Calculated properties

According to rev-vdW-DF2, SiF$_3$CH$_3$(ads) on Si-terminated WSi$_2$(112), tetragonal phase (remark: this method missed its lab check on binding energies) has a harmonic free energy of adsorption at 10 Pa (200 °C) of 0.84 eV, a harmonic free energy of adsorption at 10 Pa (300 °C) of 1.06 eV and a harmonic free energy of adsorption at 10 Pa (400 °C) of 1.28 eV. According to rev-vdW-DF2, the Si-terminated TiSi(210) slab with SiH$_3$Br adsorbed (bulk axes b < c < a) (remark: this method missed its lab check on binding energies) has a harmonic free energy of adsorption at 10 Pa (200 °C) of -0.35 eV, a harmonic free energy of adsorption at 10 Pa (300 °C) of -0.09 eV and a harmonic free energy of adsorption at 10 Pa (400 °C) of 0.16 eV. At the optB88-vdW//rev-vdW-DF2 level, CH3N(CH3)CH2CH2NCH2 adsorbed on Ni/Si-terminated NiSi(111) (remark: the same calculation in rev-vdW-DF2 missed its lab check on binding energies) shows a harmonic free energy of adsorption at 10 Pa (200 °C) of -1.13 eV, a harmonic free energy of adsorption at 10 Pa (300 °C) of -0.80 eV and a harmonic free energy of adsorption at 10 Pa (400 °C) of -0.47 eV. At the rev-vdW-DF2 level, CH$_3$CH(CH$_3$)CH(CH$_3$)CH$_3$ adsorbed on the (100) facet of RuAl with Al as the terminating layer (remark: this method missed its lab check on binding energies) shows a harmonic free energy of adsorption at 10 Pa (200 °C) of 0.65 eV, a harmonic free energy of adsorption at 10 Pa (300 °C) of 0.88 eV and a harmonic free energy of adsorption at 10 Pa (400 °C) of 1.11 eV.